- diamond cubic silicon, defect pair of a S substitutional and the H interstitial, spin-1/2 defect with charge 0 in a roughly C_3v configuration: r²SCAN on HSE06 geometries (remark: the cell is far too small for this state) total spin population on the H atoms 0.00 electrons, total spin population on the S atoms 0.04 electrons, total spin population on the Si atoms 0.96 electrons
- HfO2 (Pca21), N on O's site next to interstitial H, charge -1, spin 1/2, on the O site with 3 Hf at a mean 2.10 Å, about C1 symmetry: PBEsol on HSE06 geometries (remark: this charge is never the stable one; the electron may be partly the host's own) total spin population on the H atoms 0.01 electrons, total spin population on the Hf atoms 0.64 electrons, total spin population on the N atoms 0.00 electrons, total spin population on the O atoms 0.35 electrons